First-principles data

We ran B3LYP-D4/C-PCM with 12 explicit outer waters on [Te(OH)₆] in water (octahedral, singlet) and found that its average tellurium–hydroxide bond distance is 1.968 angstrom, its ⟨n_HB⟩ donated to outer-shell waters is 6 and its ⟨n_HB⟩ accepted from outer-shell waters is 4.7.